At the PBEsol level, the (010) hafnia surface in P2₁2₁2, no. 18 (7.7-Å-thick slab) shows a surface energy γ of 2.78 J m-2.

According to PET-OMAD-S (machine-learned potential), β-Ge3N4 in P63/m has an atomic volume of 12.4 Å³/atom.